Calculated properties

a-InGaZnO<sub>4</sub>, reaction Ga-O + H2O → Ga-OH + H-O of one molecule with one Ga-O bond, at one 1.84 Å bond picked for a low transition state and for a low product, with the attacked Ga bonded to 4 O, and the leaving O to 2 Ga and 1 Zn at angles of 111° and 123° to the bond, before the molecule comes
functional: r2SCAN+rVV10
remark: a learned potential made the glass
net charge on the attacked Ga by Bader partitioning: 1.89 e
Bader charge q(O) of the leaving atom: -1.30 e